Zn on Sn's site in rutile SnO2 in P42/mnm (net spin 1 μB at charge -1 and 0 μB at charge -2) was studied in r2SCAN meta-GGA (remark: such values missed their lab check), where its 1D effective phonon energy ħΩ, charge -1, -1/-2 CCD equals 37 meV, its E<sub>rel</sub> (q = -2, from the q = -1 geometry) equals 0.53 eV, its Huang–Rhys S of the final charge state -2 after a vertical transition at the geometry of charge state -1 equals 9.2, its 1D effective phonon energy ħΩ, charge -2, -1/-2 CCD equals 44 meV and its emission linewidth at 0 K for electron capture by the -1 charge state equals 0.44 eV.